Mo2Ba3O8 in C2, monoclinic, (20-1) facet; r²SCAN+U; E_ads(H2O) on a metal or metalloid ion: -0.88 eV; E_ads(CO) on a metal or metalloid ion: -0.32 eV; ΔΔE_ads(CO − H2O) at a metal/metalloid ion site: 0.56 eV
Ti8La8Sb7PO48 in P312, trigonal; HSEsol; computed VBM–CBM gap: 4.60 eV
Ta3S4 in P63/m; r²SCAN+rVV10; density ρ: 8.41 g cm⁻³; energy relative to competing phases: 31 meV/atom; energy of cohesion: 6.49 eV/atom; DOS(EF): 0.42 per eV per atom
CoThC2 in Amm2, orthorhombic; r²SCAN; density ρ: 9.96 g cm⁻³; energy relative to competing phases: -35 meV/atom; energy of cohesion: 6.79 eV/atom; DOS(EF): 0.48 per eV per atom